Calculated properties

crystal, space group, theory, density [g/cm³], energy above competing phases [meV/atom], cohesive energy [eV/atom], states at Fermi level [per eV per atom]
Sr2IrO3, Immm, r2SCAN meta-GGA, 7.59, 97, 5.40, 0.25